Calculated properties

compound	case	theory	remark	electronic part (gas phase) of the Gibbs activation barrier at 25 °C [kJ/mol]	implicit-solvent correction to the activation free energy at 25 °C [kJ/mol]	contribution of the zero-point energy change to the free energy of activation at 25 °C [kJ/mol]	thermal correction to ΔH‡ at 25 °C (ZPE not included) [kJ/mol]	activation entropy term −TΔS‡ at 25 °C [kJ/mol]
ethylenediamine-assisted reaction Si(OSiH$_{3}$)$_{3}$-OH + H2O (aq, Si-O cleavage, SiO$_{2}$ cluster model)	3 additional explicit water molecules, 1 M etchant, associative mechanism	ωB97M-V/SMD//B3LYP-D4	this method missed its lab check	11.1	32.4	-1.3	-5.1	15.0